[DFT-HSE06] Mg2TeO5 in Cmcm: formation energy = -1.94 eV/atom
[DFT-r2SCAN] Cu2HgSiSe3S in Cm: formation energy = -0.39 eV/atom
[DFT-r2SCAN] Y8FeNi7Bi8 in F-43m: formation energy = -0.68 eV/atom
[DFT-r2SCAN] HfZr5BN5 in C2/m, ISPIN = 1: formation energy = -1.76 eV/atom